| formula | symmetry | case | method | remark | result | experiment |
|---|---|---|---|---|---|---|
| Pd₅Ni₂ | I4/mmm | (100) face, 6.7 Å film | r²SCAN | doubtful | vacuum work function 4.61 eV | - |
| BaRu2Ge2 | Fddd | (010) surface, 13.1 Å film | r²SCAN | - | ⟨d_NN⟩ 2.583 Å; film thickness (nucleus to nucleus) 11.76 Å; minimum interatomic distance 2.348 Å | - |
| Ta₅Pd | P1̄ | - | GGA-PBEsol | - | atomic volume 17.2 Å³/atom | - |
| lanthanum lutetium oxide | P3m1 | (112̄0) face, 3.7 Å film | r²SCAN | - | surface energy γ 1.06 J/m² | - |
| baddeleyite-type TaNO | - | Hf on the Ta site, 1 in 8 | PET-OMat-S (machine-learned potential) | - | ΔE_sub -0.59 eV | - |
| GaAl₂BN₄ | I4̄ | (100) face, 6.3 Å film | GGA-PBEsol | doubtful: a missing or small moment may come from starting with too little spin, or none | surface energy γ 4.74 J/m² | - |
| Rh₂AgAu₃Zn₆ | I4mm | - | AM05 | doubtful: it includes the strain energy of another functional's geometry | formation energy per atom -0.31 eV atom⁻¹ | - |
| TaPdZn₂ | P4/mmm | (110) face, 4.1 Å film | MS-PBEl | doubtful: the k-mesh, or the interpolation on it, may be too coarse | mean density of states in a window of roughly ±0.2 eV centred on E_F 0.732 states/eV per atom | - |
| Fe₇Co | Fmmm | Au on the Co site, 1 in 4 | GGA-PBEsol | doubtful | a 4.865 Å; unit-cell parameter b 7.022 Å; unit cell dimension c 9.744 Å; average distance from the dopant site to its 12 nearest neighbors 2.543 Å; ΔV/V (per-atom volumes) 2.799 % | - |
| Ta₂Nb₅ | - | (0001) slab, about 13 Å thick ({111} on the underlying cubic axes), with V for the outermost Ta | HSE | - | computed bandgap energy 0.00 eV | - |
| Nb₂Ru₃In | P4/mmm | (110) face, 4.5 Å film | r²SCAN | - | surface energy γ 1.86 J/m² | - |
| Cu₄Cd₂TiSnSe₄Te₄ | Amm2 | - | HSE | - | computed bandgap energy 0.96 eV | - |
| zinc(II) oxide | I4cm | (110) face, 4.5 Å film | HSE | - | ionisation energy 6.50 eV | ZnO (P63mc): ionisation energy = 8 eV (approximate) |
| Al₂Te₅ | C2/m | - | r2SCAN+D3(BJ) | - | computed bandgap energy 1.19 eV | - |
| Nb₅Se₂ | I4/mmm | - | rVV10 | - | mean density of states in a window of roughly ±0.4 eV centred on E_F 0.771 states/eV per atom | - |
| Ca3LaY3Te8 | R-3m | - | GGA-PBEsol | - | mean density of states in a window of roughly ±0.4 eV centred on E_F 0.316 states/eV per atom | - |
| Ga5As2Sb3 | I-4m2 | Se substituting for Sb (site 2 of 2), 1 in 9 | r²SCAN | - | a 4.205 Å; unit cell dimension c 29.74 Å; average distance from the dopant site to its 4 nearest neighbors 2.587 Å; ΔV/V (per-atom volumes) -0.095 % | - |
| Lu₅Sn₃ | P6₃/mcm | Ti on the Lu site (8-fold site), 10% Ti | vdW-DF-cx | - | mean density of states in a window of roughly ±0.4 eV centred on E_F 0.664 states/eV per atom; spin polarisation of the electronic states near the Fermi level 5.96 % | - |
| InAlO₃ | - | (100) slab, about 10 Å thick (on the ordered crystal's own axes), with S for the outermost O | GGA-PBEsol | - | ionisation energy 6.62 eV | - |
| RhNi3 | P63/mmc | - | r2SCAN-L | - | computed bandgap energy 0.00 eV | - |
| HfTa₇C₈ | P2/m | neutral antisite Hf on the Ta sublattice (site 2 of 5), 32-atom cell, from the pure elements | HSE | doubtful: it includes the strain energy of another functional's geometry | ΔE_f -0.84 eV | - |
| Ba₂Au₄AgZn₃ | C222 | - | GGA-PBEsol | - | a 6.573 Å; unit-cell parameter b 6.652 Å; unit cell dimension c 10.23 Å | - |
| Hf₉In₂Al | P4/mmm | - | r²SCAN | - | mean density of states in a window of roughly ±0.4 eV centred on E_F 0.789 states/eV per atom | - |
| ZrSe2 | Pca21 | (100) surface, 6.7 Å film | r²SCAN | - | computed bandgap energy 1.12 eV | bulk ZrSe2 (P-3m1): optical gap = 1.2 eV (nominal composition, actually Se-deficient, optical measurements) |
| Heusler TiNi₂Sn | - | (110) face, 8.5 Å film | N12 | - | vacuum work function 4.05 eV | - |
| RhPt₃Pd₃ | R3̄ | neutral antisite Pd on the Pt sublattice, 28-atom cell | rev-vdW-DF2 | - | mean density of states in a window of roughly ±0.4 eV centred on E_F 1.624 states/eV per atom | - |
| Sr3Sn2O7 | Cmcm | Ca substituting for Sr (8-fold site), 1 in 6 | MACE-MPA-0+D3(BJ) (machine-learned potential) | - | ΔE_sub 0.03 eV | - |
| LiNbO2 | P63/mmc | Au substituting for Li, 1 in 8 | HSE | - | computed largest eigenvalue gap in the neighborhood of the Fermi level 1.676 eV; computed HOMO-LUMO gap 1.676 eV | - |
| CdMg₃S₃Se | Amm2 | - | GGA-PBEsol | - | atomic volume 23.9 Å³/atom | - |
| Au₁₃In₃ | P6̄m2 | Ga on the In site (site 1 of 2), 1 in 6 | GGA-PBEsol | doubtful | ΔE_sub 0.23 eV | - |
| Ti4AgCu3Al4 | Amm2 | neutral Al-on-Ti antisite (next to 1 Ag, 5 Al, 6 Cu and 4 Ti), 36-atom cell | r2SCAN+D3(BJ) | doubtful | total magnetic moment per cell 13.36 μ_B | - |
| Ca₄Ag₁₆BiSb₃ | P4̄3m | - | PET-MAD-S 1.6 (machine-learned potential) | - | transverse wave speed c_T in a polycrystalline solid 1.479 km s⁻¹; Debye temperature derived from elastic moduli 180.2 K | - |